formula, functional, result
the gas-phase ligand exchange Ta(N(CH3)2)5 + AlH(CH3)2 → TaH(N(CH3)2)4 + Al(N(CH3)2)(CH3)2, ωB97X-D3(BJ), "newly formed Ta–H bond distance in product 1 1.78 angstrom; Mayer bond order of the new Ta-H bond in the first product 0.99; q_Ta (Hirshfeld, product 1) 0.65 e; length of the new aluminum–nitrogen bond in the second reaction product 1.78 angstrom; Al–N Mayer bond order in the second product (new bond) 1.14; Hirshfeld atomic charge of Al in the second reaction product 0.57 e"
bimolecular gas-phase exchange TaH2(CH3O)3 + BH3 → TaH3(CH3O)2 + BH2OCH3, ωB97X-D3(BJ), "newly formed Ta–H bond distance in product 1 1.77 angstrom; Mayer bond order of the new Ta-H bond in the first product 0.97; q_Ta (Hirshfeld, product 1) 0.59 e; length of the new boron–oxygen bond in the second reaction product 1.34 angstrom; B–O Mayer bond order in the second product (new bond) 1.38; Hirshfeld atomic charge of B in the second reaction product 0.19 e"